DFT results

Q: What does HSE06 hybrid DFT give for PdMnSb4 in P2/m, monoclinic (parallel (FM) spin order)?
A: The calculated band gap is 0.00 eV.